Simulation summary

TaNbMnRu [P4mm, no. 99]; DFT (r2SCAN); density of states at the Fermi level: 0.44 per eV per atom
BaCaCdSe3 [Cmcm, no. 63]; r2SCAN+rVV10; nearest-neighbour bond length d(Cd–Se): 2.60 angstrom; nearest-neighbour bond length d(Ca–Se): 2.97 angstrom; nearest-neighbour bond length d(Ba–Se): 3.28 angstrom
Sr3InN [C2/m, no. 12]; r2SCAN+rVV10; mean Bader basin volume V_Bader of Sr: 25.4 Å3; mean Bader basin volume V_Bader of In: 61.7 Å3; mean Bader basin volume V_Bader of N: 23.7 Å3
SrMg9In3 [C2/m, no. 12]; DFT (r2SCAN); Sr 4d partial density of states at the Fermi level per eV per Sr atom: 0.66; In 5s partial density of states at the Fermi level per eV per In atom: 0.077; In 5p partial density of states at the Fermi level per eV per In atom: 0.36
CoNiZnAl [P4mm, no. 99]; DFT (r2SCAN); shear modulus G: 88.6 GPa; E-modulus: 224 GPa; Poisson's ratio: 0.26; crystal density: 7.51 g cm⁻³; hydrostatic bulk modulus: 158 GPa; universal anisotropy: 1.6
PbO [Pmn21]; r2SCAN with spin–orbit coupling; spin splitting ΔE_VB: 0.00 meV; magnitude of the conduction-band spin splitting: 250 meV
Ba6Au3Ga [P21/m]; DFT (r2SCAN); density of states at the Fermi level with spin-orbit coupling: 0.73 per eV per atom
MnPd4In3 [P4/mmm, no. 123]; DFT (r2SCAN); formation energy per atom: -0.56 eV atom⁻¹
Ca4Au3Si [Pmm2, no. 25]; DFT (r2SCAN); average Bader charge of Ca: 1.39 e; average Bader charge of Au: -1.44 e; average Bader charge of Si: -1.22 e
GdZn [Pm-3m, no. 221]; DFT (r2SCAN); mean Bader basin volume V_Bader of Gd: 20.6 Å3; mean Bader basin volume V_Bader of Zn: 25.4 Å3
Cu5Zn2Si [I4/mmm, no. 139]; DFT (r2SCAN); reflectivity at 450 nm: 54 %; reflectivity at 550 nm: 66 %; reflectivity at 633 nm: 64 %; reflectivity at 650 nm: 66 %
LaY2ScSb4 [P2/m, no. 10]; r2SCAN+rVV10; real part of the dielectric function at 633 nm: 8.3; imaginary permittivity ε″ at 633 nm: 13